| Formula | Space group | System | Method | Result |
|---|---|---|---|---|
| ordered AlSb$_{0.5}$As$_{0.5}$ | Pmm2 | - | r²SCAN+rVV10 | heat of formation -0.39 eV/atom |
| Mo$_3$Ir | Pm$\bar{3}$n | (110) face | PBEsol | workfunction 4.39 eV |
| SrPd$_7$ | P6$_3$/mmc | - | r2SCAN | density ρ 10.50 g cm⁻³; cohesive energy per atom 3.97 eV/atom; electronic density of states at the Fermi level N(E$_F$) 1.237 per eV per atom |
| GeTa2O6 | Cc | - | r2SCAN | bulk modulus B 124 GPa |